{"formula": "NiMgY", "sg": "C2/m, monoclinic", "xc": "r2SCAN meta-GGA", "stiffness matrix element C46 [GPa]": -3.1}
{"formula": "EuBS₃O₁₂", "sg": "C2/c, monoclinic", "xc": "r2SCAN meta-GGA", "stiffness matrix element C11 [GPa]": 76.0, "stiffness matrix element C12 [GPa]": 28.6, "stiffness matrix element C13 [GPa]": 29.6, "stiffness matrix element C22 [GPa]": 111, "stiffness matrix element C23 [GPa]": 33.5, "stiffness matrix element C33 [GPa]": 95.3}
{"formula": "Sn₃La₁₀As₃", "sg": "P6̄2m, hexagonal", "xc": "r2SCAN meta-GGA", "stiffness matrix element C11 [GPa]": 97.5, "stiffness matrix element C12 [GPa]": 38.5, "stiffness matrix element C13 [GPa]": 37.2, "stiffness matrix element C33 [GPa]": 77.6, "stiffness matrix element C44 [GPa]": 28.7}
{"formula": "GaPd₅As", "sg": "P4/mmm, tetragonal", "xc": "r2SCAN meta-GGA", "stiffness matrix element C11 [GPa]": 232, "stiffness matrix element C12 [GPa]": 143, "stiffness matrix element C13 [GPa]": 132, "stiffness matrix element C33 [GPa]": 242, "stiffness matrix element C44 [GPa]": 77.0, "stiffness matrix element C66 [GPa]": 82.5}
{"formula": "PbLi₈O₆", "sg": "R3̄, rhombohedral", "xc": "r2SCAN meta-GGA", "stiffness matrix element C15 [GPa]": -24.2}
{"formula": "GaZnTiZr", "sg": "I4̄m2, tetragonal", "xc": "r2SCAN meta-GGA", "stiffness matrix element C11 [GPa]": 174, "stiffness matrix element C12 [GPa]": 72.2, "stiffness matrix element C13 [GPa]": 93.5, "stiffness matrix element C33 [GPa]": 154, "stiffness matrix element C44 [GPa]": 93.5, "stiffness matrix element C66 [GPa]": 51.3}
{"formula": "TiMnSb₂O₈", "sg": "Cmmm, orthorhombic", "xc": "r²SCAN+U", "stiffness matrix element C11 [GPa]": 489, "stiffness matrix element C12 [GPa]": 17.8, "stiffness matrix element C13 [GPa]": 144, "stiffness matrix element C22 [GPa]": 304, "stiffness matrix element C23 [GPa]": 124, "stiffness matrix element C33 [GPa]": 428}
{"formula": "FeWB", "sg": "Pnma, orthorhombic", "xc": "r2SCAN meta-GGA", "stiffness matrix element C44 [GPa]": 221, "stiffness matrix element C55 [GPa]": 167, "stiffness matrix element C66 [GPa]": 253}
{"formula": "ZnNb₂Ta", "sg": "P4/mmm, tetragonal", "xc": "r2SCAN meta-GGA", "stiffness matrix element C11 [GPa]": 219, "stiffness matrix element C12 [GPa]": 181, "stiffness matrix element C13 [GPa]": 122, "stiffness matrix element C33 [GPa]": 239, "stiffness matrix element C44 [GPa]": 62.9, "stiffness matrix element C66 [GPa]": 77.7}
{"formula": "C₈H₁₀MnN₁₂", "sg": "P1̄, triclinic", "xc": "r²SCAN+rVV10", "stiffness matrix element C44 [GPa]": 13.8, "stiffness matrix element C55 [GPa]": 7.0, "stiffness matrix element C66 [GPa]": 7.2, "stiffness matrix element C14 [GPa]": -0.6, "stiffness matrix element C15 [GPa]": 0.7, "stiffness matrix element C16 [GPa]": -1.2}
{"formula": "DyCo(CN)6", "sg": "P63/mmc", "xc": "r2SCAN meta-GGA", "stiffness matrix element C11 [GPa]": 62.7, "stiffness matrix element C12 [GPa]": 48.4, "stiffness matrix element C13 [GPa]": 56.2, "stiffness matrix element C33 [GPa]": 79.9, "stiffness matrix element C44 [GPa]": 41.9}
{"formula": "CoMgF₄", "sg": "I4₁md, tetragonal", "xc": "r²SCAN+U", "stiffness matrix element C11 [GPa]": 214, "stiffness matrix element C12 [GPa]": 22.6, "stiffness matrix element C13 [GPa]": 79.7, "stiffness matrix element C33 [GPa]": 203, "stiffness matrix element C44 [GPa]": 46.6, "stiffness matrix element C66 [GPa]": 13.9}
{"formula": "Fe₁₂BaO₁₉", "sg": "P6₃/mmc, hexagonal", "xc": "r²SCAN+U", "stiffness matrix element C11 [GPa]": 318, "stiffness matrix element C12 [GPa]": 146, "stiffness matrix element C13 [GPa]": 112, "stiffness matrix element C33 [GPa]": 271, "stiffness matrix element C44 [GPa]": 72.5}
{"formula": "Ag₂Y₂TeSe₃", "sg": "Cm, monoclinic", "xc": "r²SCAN+rVV10", "stiffness matrix element C44 [GPa]": 27.1, "stiffness matrix element C55 [GPa]": 30.5, "stiffness matrix element C66 [GPa]": 22.3, "stiffness matrix element C15 [GPa]": -0.6, "stiffness matrix element C25 [GPa]": -0.2, "stiffness matrix element C35 [GPa]": 0.1}
{"formula": "Al₂BaSe₂S₂", "sg": "Cccm, orthorhombic", "xc": "r²SCAN+rVV10", "stiffness matrix element C11 [GPa]": 99.2, "stiffness matrix element C12 [GPa]": 18.9, "stiffness matrix element C13 [GPa]": 21.5, "stiffness matrix element C22 [GPa]": 55.5, "stiffness matrix element C23 [GPa]": 22.5, "stiffness matrix element C33 [GPa]": 53.1}
{"formula": "InMg₂LaGe", "sg": "I4mm, tetragonal", "xc": "r2SCAN meta-GGA", "stiffness matrix element C11 [GPa]": 91.2, "stiffness matrix element C12 [GPa]": 38.5, "stiffness matrix element C13 [GPa]": 40.9, "stiffness matrix element C33 [GPa]": 88.3, "stiffness matrix element C44 [GPa]": 36.8, "stiffness matrix element C66 [GPa]": 42.5}
{"formula": "Pd₄Si", "sg": "Fdd2, orthorhombic", "xc": "r2SCAN meta-GGA", "stiffness matrix element C11 [GPa]": 184, "stiffness matrix element C12 [GPa]": 182, "stiffness matrix element C13 [GPa]": 127, "stiffness matrix element C22 [GPa]": 206, "stiffness matrix element C23 [GPa]": 142, "stiffness matrix element C33 [GPa]": 177}
{"formula": "PtMg₃Sc₄", "sg": "P4/mmm, tetragonal", "xc": "r2SCAN meta-GGA", "stiffness matrix element C11 [GPa]": 104, "stiffness matrix element C12 [GPa]": 50.6, "stiffness matrix element C13 [GPa]": 54.1, "stiffness matrix element C33 [GPa]": 61.7, "stiffness matrix element C44 [GPa]": 52.5, "stiffness matrix element C66 [GPa]": 47.5}
{"formula": "C₆H₉ClCuN₂O₄", "sg": "P1̄, triclinic", "xc": "r²SCAN+rVV10", "stiffness matrix element C24 [GPa]": -12.6, "stiffness matrix element C25 [GPa]": 5.9, "stiffness matrix element C26 [GPa]": 7.6, "stiffness matrix element C34 [GPa]": -5.6, "stiffness matrix element C35 [GPa]": 6.1, "stiffness matrix element C36 [GPa]": -1.8}
{"formula": "Hf2TiPd4As4", "sg": "Pm", "xc": "r2SCAN meta-GGA", "stiffness matrix element C11 [GPa]": 170, "stiffness matrix element C12 [GPa]": 106, "stiffness matrix element C13 [GPa]": 96.4, "stiffness matrix element C22 [GPa]": 199, "stiffness matrix element C23 [GPa]": 120, "stiffness matrix element C33 [GPa]": 246}
{"formula": "ZnN2H4Te", "sg": "P21", "xc": "r²SCAN+rVV10", "remark": "elastically unstable", "stiffness matrix element C44 [GPa]": -1.1, "stiffness matrix element C55 [GPa]": 12.0, "stiffness matrix element C66 [GPa]": 11.8, "stiffness matrix element C15 [GPa]": -1.6, "stiffness matrix element C25 [GPa]": -0.7, "stiffness matrix element C35 [GPa]": -1.4}
{"formula": "Sn₃ZnRh₄Sr₂", "sg": "P4̄m2, tetragonal", "xc": "r2SCAN meta-GGA", "stiffness matrix element C11 [GPa]": 139, "stiffness matrix element C12 [GPa]": 65.8, "stiffness matrix element C13 [GPa]": 90.4, "stiffness matrix element C33 [GPa]": 134, "stiffness matrix element C44 [GPa]": 33.5, "stiffness matrix element C66 [GPa]": 34.8}
{"formula": "Ru₂CoBa₃O₉", "sg": "Cmcm, orthorhombic", "xc": "r²SCAN+U", "stiffness matrix element C11 [GPa]": 201, "stiffness matrix element C12 [GPa]": 80.8, "stiffness matrix element C13 [GPa]": 70.0, "stiffness matrix element C22 [GPa]": 208, "stiffness matrix element C23 [GPa]": 69.3, "stiffness matrix element C33 [GPa]": 220}
{"formula": "La2GaTe", "sg": "Cmcm", "xc": "r²SCAN+rVV10", "stiffness matrix element C11 [GPa]": 94.4, "stiffness matrix element C12 [GPa]": 33.6, "stiffness matrix element C13 [GPa]": 44.6, "stiffness matrix element C22 [GPa]": 111, "stiffness matrix element C23 [GPa]": 28.8, "stiffness matrix element C33 [GPa]": 91.9}
{"formula": "Zn₂GeSiN₄", "sg": "I4̄, tetragonal", "xc": "r2SCAN meta-GGA", "stiffness matrix element C16 [GPa]": 1.4}
{"formula": "LaI₃", "sg": "Cmcm, orthorhombic", "xc": "r²SCAN+rVV10", "stiffness matrix element C11 [GPa]": 50.2, "stiffness matrix element C12 [GPa]": 12.3, "stiffness matrix element C13 [GPa]": 19.1, "stiffness matrix element C22 [GPa]": 22.2, "stiffness matrix element C23 [GPa]": 7.9, "stiffness matrix element C33 [GPa]": 52.5}
{"formula": "Mg2TaN3", "sg": "C2/c", "xc": "r2SCAN meta-GGA", "stiffness matrix element C46 [GPa]": -33.8}
{"formula": "Al₄Zn₂La₃", "sg": "C2/m, monoclinic", "xc": "r2SCAN meta-GGA", "stiffness matrix element C44 [GPa]": 52.8, "stiffness matrix element C55 [GPa]": 24.6, "stiffness matrix element C66 [GPa]": 55.6, "stiffness matrix element C15 [GPa]": -5.2, "stiffness matrix element C25 [GPa]": 3.9, "stiffness matrix element C35 [GPa]": -18.4}
{"formula": "CrRuAs2", "sg": "Pmn21", "xc": "r2SCAN meta-GGA", "stiffness matrix element C44 [GPa]": 104, "stiffness matrix element C55 [GPa]": 60.5, "stiffness matrix element C66 [GPa]": 106}
{"formula": "Mn₅O₈", "sg": "C2/m, monoclinic", "xc": "r²SCAN+U", "stiffness matrix element C46 [GPa]": 6.2}
{"formula": "NiPtAs4", "sg": "P21/c", "xc": "r2SCAN meta-GGA", "stiffness matrix element C46 [GPa]": -0.4}
{"formula": "CaInSe2", "sg": "P4/mmm", "xc": "r²SCAN+rVV10", "stiffness matrix element C11 [GPa]": 93.5, "stiffness matrix element C12 [GPa]": 41.4, "stiffness matrix element C13 [GPa]": 36.4, "stiffness matrix element C33 [GPa]": 92.7, "stiffness matrix element C44 [GPa]": 16.5, "stiffness matrix element C66 [GPa]": 39.3}